First-principles data

| Crystal | System | Method | Remark | Result |
|---|---|---|---|---|
| Ru(0001) with 1 ML of H in fcc sites | C atom (in C6H18N3Sn; bonded to 3 H and N; one of 6 alike) of reacted Sn(NMe2)4 (split into C6H18N3Sn (on Ru) and C2H7N (with H from the slab, with no bond to the surface)), surface concentration Γ = 0.99 nm⁻² | RPBE ΔSCF on r²SCAN+rVV10 geometries | its lab check passed, but had no case like this; other products may be lower; the hole is probably overscreened in this small cell; a charge-transfer final state, so the main line may lie higher | core-level C 1s binding energy (from the Fermi level, calibrated to one measured line) 285.44 eV |
| one Ru atom on defective free-standing monolayer 1H-MoS$_{2}$ (a single V_S in the upper face) under 6% biaxial tension | adatom arriving from the upper side, at its relaxed position | r²SCAN+rVV10 | this method missed its lab check | height above the sheet's mid-plane 0.98 Å |
| bare molybdenum(110) | reaction MoCl5 → MoCl4* + Cl* at a full inhibitor layer of benzotriazole (bound by benzotriazole → C6H5N3*; 2.0 per nm²), less one molecule per cell,, surface cell area 1.54 nm², p = 10 Pa | transition-state theory on r²SCAN+rVV10 | not checked against measurements; an upper limit; other bonds change too; with estimated vibrations | log10 of the net rate per site in s⁻¹, ignoring competing reactions (250 °C) 4.1; log10 of the net rate per site in s⁻¹, ignoring competing reactions (400 °C) 4.1; log10 of the net rate per site in s⁻¹, ignoring competing reactions (550 °C) 4.0 |
| OH-terminated amorphous SiO$_{2}$ (4.1 OH nm⁻²) | band of the twist of CH2 bonded to C and N (2 modes per cell) at the reacting site after the step O-H* + O-Hf(NEtMe)3* → (O)2Hf(NEtMe)2* + HNEtMe (earlier: Hf(NEtMe)4 binds at O-H and loses NEtMe as HNEtMe), lateral cell size 1.5 nm² | rev-vdW-DF2 | not checked against measurements; one small patch, and a learned potential made the glass; the product may have lower forms | infrared intensity (per cell, field normal to the surface) 5.6 km/mol |